First-principles data

1. Sr2Bi2O2S3 (space group C2/m): r²SCAN+rVV10 strongest IR peak position 112 1/cm, integrated intensity of the strongest infrared band 1789 km/mol per formula unit, total IR intensity per unit volume 33.34 km/mol per Å³, ratio of strongest-line to total infrared intensity (I_max/I_tot) 27 %, highest zone-centre vibrational wavenumber excluding the longitudinal-optical (LO) shift 585 1/cm
2. popovite (Cu5O2(AsO4)2): r²SCAN+U (remark: with a line 82% as strong at 819 cm⁻¹) strongest IR peak position 746 1/cm
3. Ba2CoGe2O7 (space group P-421m): r²SCAN+U (remark: with a line 97% as strong at 307 cm⁻¹) strongest IR peak position 686 1/cm
4. Ca2Cu(PO4)2 (space group C2/m): r²SCAN+U+rVV10 strongest IR peak position 942 1/cm, integrated intensity of the strongest infrared band 2037 km/mol per formula unit, total IR intensity per unit volume 46.64 km/mol per Å³, ratio of strongest-line to total infrared intensity (I_max/I_tot) 27 %, highest zone-centre vibrational wavenumber excluding the longitudinal-optical (LO) shift 1132 1/cm